Calculated properties

compound & system & theory & remark & result \\
\hline
non-crystalline InGaZnO$_4$ & Ga atom (bonded to 4 O; 3.97 Å from the defect) at an O vacancy (charge +2; the missing O was bonded to 3 In and 1 Ga; nearest metals Ga at 2.1 Å, In at 2.3 Å, In at 2.4 Å, In at 2.5 Å and Zn at 3.1 Å) & HSE06 on r2SCAN geometries & such values missed their lab check; a learned potential made the glass; includes a lasting rearrangement of the glass & C_Q(⁷¹Ga) 14.4 MHz \\
amorphous In-Ga-Zn-O (In:Ga:Zn = 1:3:2) & Ga atom (bonded to 4 O; to 5 O without the defect; 3.84 Å from the defect) at an O vacancy (charge +2; the missing O was bonded to 2 In, 1 Ga and 1 Zn; nearest metals Ga at 2.1 Å, In at 2.3 Å, Zn at 2.5 Å, In at 2.7 Å and Ga at 3.6 Å) & DFT-r2SCAN & such values missed their lab check; a learned potential made the glass; includes a lasting rearrangement of the glass & C_Q(⁷¹Ga) 19.5 MHz; asymmetry parameter of the nuclear quadrupole interaction 0.61 \\